rhombohedral ordered HfGa0.5Al1.5 (#166) by PET-OMAD-S (machine-learned potential) (remark: without LO-TO splitting) => highest zone-center phonon frequency 474 cm-1
monoclinic Cu2HgSiSTe2Se (#8), +2.4% shear strain between [001] and [010] by DFT-r2SCAN (remark: without LO-TO splitting) => highest zone-center phonon frequency 470 cm-1